Simulation summary

Q: What does DD-r2SCANH give for BTe (space group Fmm2)?
A: The calculated energy gap is 2.1 eV.

Task: estimate the PBEsol result for Ir3 Mg1 V2 (space group P4/mmm, No. 123) (at the lattice parameters of V2Ir3Al).
Answer: density of states N(E) averaged over approximately E_F ± 0.2 eV 0.897 states/eV per atom, direction-averaged ω_p 6.024 eV, in-plane Drude plasma frequency 6.372 eV, unscreened plasma frequency along c 5.258 eV, ρ × λ (directional average) 7.155 10⁻¹⁶ Ω m² and basal-plane ρλ 6.153 10⁻¹⁶ Ω m²

Q: What does rVV10 give for Ag1 Ga2 Ge1 (space group P4/mmm, No. 123)?
A: The density of states N(E) averaged over approximately E_F ± 0.2 eV is 0.360 states/eV per atom.

Task: estimate the r2SCAN result for Ag1 Cu4 Sn1 (space group F-43m, No. 216).
Answer: lattice constant a 6.978 angstrom, ρ 9.396 g/cm3 and avg. NN distance r_NN 2.605 angstrom

Q: What does PBEsol give for Mg1 O1 Sr3 (space group Pm-3m, No. 221) (remark: without LO-TO splitting)?
A: The top zone-centre optical mode is 196 cm⁻¹.

Task: estimate the PBEsol result for BaPb3Ga4O10 (space group P1).
Answer: formation energy from the elements -1.7 eV atom⁻¹

Q: What does GAM give for C1 Mo1 V1 (space group P21/m, No. 11)?
A: The formation energy from the elements is 0.0 eV atom⁻¹.

Q: What does TASK give for Bi1 P4 Sb3 Te4 (space group P1, No. 1) (remark: doubtful)?
A: The m_e* is 0.22 m_0.

Q: What does MACE-MPA-0 (machine-learned potential) give for BeMg3Se4 (space group I-42m)?
A: The average volume per atom is 24 Å^3/atom.

Q: What does PBEsol give for BeCd2S3 (space group Cmc21)?
A: The mean electronic dielectric constant ε_∞ is 6.038 and the isotropically averaged refractive index n(λ → ∞) is 2.457.

Q: What does LDA give for Ga1 In3 P2 Sb2 (space group Cm, No. 8)?
A: The average volume per atom is 28 Å^3/atom.

Q: What does r2SCAN give for Cu2 Si2 Sr1 (space group I4/mmm, No. 139)?
A: The formation energy from the elements is -0.4 eV atom⁻¹.

Task: estimate the WC result for CaHfIr2Al (space group I-4m2).
Answer: average volume per atom 20 Å^3/atom

Task: estimate the r2SCAN+rVV10 result for ZrS2 (zirconium(IV) sulfide) (space group R-3m, No. 166).
Answer: frequency of the lowest Γ-point optical mode (negative values denote imaginary frequencies) 159.9 cm⁻¹

Q: What does PET-MAD-S 1.6 (machine-learned potential) give for Bi1 La2 Pb1 Zr2 (space group Imma, No. 74)?
A: The average volume per atom is 29 Å^3/atom.

Task: estimate the PBEsol result for CuNi4Al5 (space group P4/mmm).
Answer: average volume per atom 12 Å^3/atom